First-principles data

With r2SCAN, we obtain for F at the [1-10] Σ19 (116) symmetric tilt grain boundary in bcc W (lowest-energy site, one solute atom per 0.62 nm²) a smallest F-W spacing around the F solute of 2.20 Å, a Bader charge of the fluorine solute of -0.83 e and a Voronoi polyhedral volume of the F solute atom of 15.0 Å³.